First-principles data

| compound | space group | functional | result |
|---|---|---|---|
| TiTaNb₃ | C2/m | r²SCAN | stiffness matrix element C46 5.8 GPa |
| MnPd₄Au₇ | P1̄ | r²SCAN | stiffness matrix element C45 -0.1 GPa; stiffness matrix element C46 -15.1 GPa; stiffness matrix element C56 -0.1 GPa |
| Y₂NbRh₅Zn₂ | P4/mbm | r²SCAN | Re(ε) at 633 nm -1.7; optical dielectric constant (imaginary part, 633 nm) 20 |
| MnIrAsO6 | P-31c | r2SCAN+U | Mn spin moment magnitude (with SOC) 4.14 μ_B; Ir spin moment magnitude (with SOC) 0.62 μ_B; total spin moment (SOC included) 3.15 μB per formula unit |
| Ag₂Ga₃Sn | Cmcm | r²SCAN | intraband plasma frequency 5.94 eV; root-mean-square Fermi velocity 8.59 ×10⁵ m/s; ρλ 12.9 ×10⁻¹⁶ Ω m²; minimum plasma energy ħω_p 5.02 eV; largest intraband plasma frequency 6.48 eV; product of bulk resistivity and mean free path (ρ_0λ) along the optimal axis 11.0 ×10⁻¹⁶ Ω m² |
| VMnRh₄Ga₂ | P4/mmm | r²SCAN | PDOS(E_F) of vanadium 3d orbitals per eV per atom of V 1.45; PDOS(E_F) of manganese 3d orbitals per eV per atom of Mn 0.093; PDOS(E_F) of rhodium 4d orbitals per eV per atom of Rh 0.26; PDOS(E_F) of gallium 4s orbitals per eV per atom of Ga 0.013; PDOS(E_F) of gallium 4p orbitals per eV per atom of Ga 0.086 |
| Ca₂Ir₃Ge | R3̄m | r²SCAN | mean Ca Bader volume 12.2 Å3; mean Ir Bader volume 22.1 Å3; mean Ge Bader volume 15.4 Å3 |
| RbKZn₂P₂ | P3̄m1 | r2SCAN+rVV10 | electron density-of-states effective mass 1.1 m0; effective conduction band density of states (300 K) 3.1e+19 cm^-3; spacing of the two lowest CBs 0.78 eV; valence-band hole effective mass 0.45 m0; hole DOS effective mass 1.3 m0; valence-band effective DOS at 300 K 3.6e+19 cm^-3 |